Within PBEsol, SnSiGe₂ [Pm, No. 6] (under uniaxial strain of -2% in the [001] direction) is found to have a volume of 24 Å³/atom.
Within PBEsol, InGaAl₂N₄ [P4̄2m, No. 111] ((001)-plane biaxial strain: +1%) is found to have a static dielectric constant of 10.
Ti3V2Ge3 [P63/mcm] was studied in MACE-MPA-0 (machine-learned potential), where its formation energy equals -0.6 eV/atom.
SnSrHf₂O₆ [P4/mmm, No. 123] was studied in PBEsol, where its formation energy equals -2.9 eV/atom.
YScAl₂O₆ [P3̄m1, No. 164] ((101̄0)-plane biaxial strain: +1%) was studied in PET-OMat-S (machine-learned potential), where its energy relative to the unstrained cell equals 2.016 meV/atom and its mean in-plane stress, positive in tension equals 2.829 GPa.
ZrSSe [P3̄m1, No. 164] was studied in GFN1-xTB (tight binding) (remark: doubtful: it relaxed to a cell whose proportions differ from the given one's by over 8%), where its volume equals 22 Å³/atom.
Sr2TiSnO6 [Amm2] was studied in PBE, where its volume equals 13 Å³/atom.
Within PET-MAD-S 1.6 (machine-learned potential), ZrTi₃Si₄ [Pm, No. 6] ((100)-plane biaxial strain: -2.4%) is found to have an energy relative to the unstrained cell of 17.40 meV/atom and a mean in-plane stress, positive in tension of -7.779 GPa.